Computed values

CaF6He2Zr(110) slab (Fm-3m), 12.1 Å film | HSE12 | electron affinity 2.1 eV
AsBa3Na3Sb2 (P-62m) | DD-r2SCANH | calculated band-gap energy 1.5 eV
Ba2BiTaO6 (R-3), Lu substituting for Ta, 1 in 4 | HSE06 (remark: doubtful) | net magnetic moment of the simulation cell (spin only) 0.250 Bohr magnetons | largest local magnetic moment (spin contribution) 0.027 Bohr magnetons
Ba2O6RuTi (Cmmm), point defect K_{Ba}, 1 in 6 | r²SCAN | density of electronic states g(E) within roughly 0.4 eV on either side of the Fermi level 0.168 states/eV per atom | spin polarisation in the vicinity of the Fermi level -70.55 % | net magnetic moment of the simulation cell (spin only) 7 Bohr magnetons | largest local magnetic moment (spin contribution) 1.400 Bohr magnetons
CoNi2Si4Ti2 (P3m1) | PBEsol | volume 14 Å^3/atom
C2SiV3 (P63/mmc), point defect Al_{Si}, 1 in 8 | HSE06 | density of electronic states g(E) within roughly 0.4 eV on either side of the Fermi level 0.465 states/eV per atom
Al3CoNiRh (P3m1) | PBEsol | lattice parameter along the a axis 4.092 Å | unit-cell edge length c 5.027 Å | crystal density 6.867 g/cm³ | mean distance to the closest neighbouring atom 2.475 Å | smallest interatomic separation 2.455 Å
Co2Sn13 (P-1), point defect Pb_{Sn} (site 1 of 7), 1 in 26 | PBEsol | density of electronic states g(E) within roughly 0.4 eV on either side of the Fermi level 0.450 states/eV per atom
Ba4In2O (I41/amd) | SevenNet-0 (machine-learned potential) (remark: doubtful: it relaxed to a cell whose proportions differ from the given one's by over 8%) | elastic modulus C44 10.60 GPa | isotropic Poisson ratio (VRH) 0.340 | vL (polycrystal) 3.023 km s⁻¹ | isotropic aggregate VS 1.488 km s⁻¹ | Debye temperature ΘD from the average sound velocity 151.7 K
Bi3O14Sb5 (P1) | PBEsol (remark: doubtful: the cell and its end members may not have kept one structure) | energy of mixing ΔE_mix (reference states: Bi4O7 and Sb4O7, both in space group P-1) 25.04 meV/atom
GeTaV (P-62m), point defect Sn_{V}, 1 in 9 | r²SCAN | substitution energy E_sub 3.4 eV
β-lead dioxide (P42/mnm), point defect Au_{Pb}, 1 in 8 | vdW-DF2 | substitution energy E_sub 3.0 eV
LiWF6 (Fm-3m), Br substituting for F, 1 in 24 | PBEsol (remark: doubtful: the cells may differ in a second way, such as a distortion that only some of them made, so their differences needn't come from the stated change) | substitution energy E_sub 2.8 eV
CaGaIrSn(110) slab (Cmc21), 11.8 Å film | SCAN+rVV10 (remark: doubtful: it includes the strain energy of another functional's geometry) | specific surface energy 1.4 J/m²
MgTiIrPt (I-4m2), Ni substituting for Pt, 1 in 8 | PBEsol (remark: doubtful: the average over energy may be far from the value at the Fermi level itself, and can even change the other way) | density of electronic states g(E) within roughly 0.4 eV on either side of the Fermi level 0.401 states/eV per atom
Mg5CdLa8Ge2 (I4/mmm) | PBEsol | density of electronic states g(E) within roughly 0.4 eV on either side of the Fermi level 0.949 states/eV per atom | energy of mixing ΔE_mix (reference states: Mg3La4Ge and Cd3La4Ge, both in space group P4/mmm) -0.039 meV/atom
Sc2InSe (P63/mmc), (11-20) surface, 9.1 Å film | PET-OMAD-S (machine-learned potential) | specific surface energy 1.0 J/m²
Se4SnZr (Imm2) | rVV10 | volume 27 Å^3/atom
Ge2La3PdSn3(10-10) slab (P-62m), 6.6 Å film | BEEF-vdW | density of electronic states g(E) within roughly 0.2 eV on either side of the Fermi level 0.632 states/eV per atom
S3Se3TiZr2, free-standing 2D crystal | HISS | VBM depth below vacuum 6.6 eV
Co3Cu4Sc2 (Fmmm) | BEEF-vdW (remark: doubtful: it includes the strain energy of another functional's geometry) | E_form -0.2 eV/atom
cadmium silicon phosphide chalcopyrite, point defect Sb_{Cd}, 1 in 8 | HSE06 (remark: doubtful: it includes the strain energy of another functional's geometry) | substitution energy E_sub 2.9 eV
WMo2C3 (P-62m), neutral Mo-on-W antisite, 36-atom cell, from the pure elements | PBEsol | formation energy E_f 0.0 eV
ZrTaCoNi3 (R3m) | PBEsol+SOC | energy of mixing ΔE_mix (reference states: ZrTaCo4 and ZrTaNi4, both in space group F-43m) -4.016 meV/atom